compound  space group  method  remark  result
ZrSiC₂  P3m1  GLLB-SC  -  directional harmonic mean hole mass ⟨1/mh*⟩⁻¹ 0.761 m₀
Fe₂PtPd  Pmmm  WC  doubtful: it includes the strain energy of another functional's geometry  ΔHf -0.1 eV atom⁻¹